Simulation summary

Compound  System  Functional  Intrinsic atomic orbital charge on Hf [e]  Intrinsic atomic orbital charge on the C2H4NO2 ligand [e]  Intrinsic atomic orbital charge on the C2H5NO2 ligand [e]  Mean intrinsic atomic orbital charge per water ligand [e]  Intrinsic atomic orbital charge on the hydroxide ligand [e]  Intrinsic atomic orbital charge on the most positive H [e]
[Hf(C2H4NO2)(C2H5NO2)(OH)(H2O)3]2+ in water  pentagonal bipyramidal, singlet, ligand bound by 1 amine N and 2 carboxyl O, protonated at amine N; ligand, in any protonation state: glycinate  ωB97M-V/SMD//B3LYP-D4 with no outer waters  1.73  -0.38  0.40  0.19  -0.34  0.450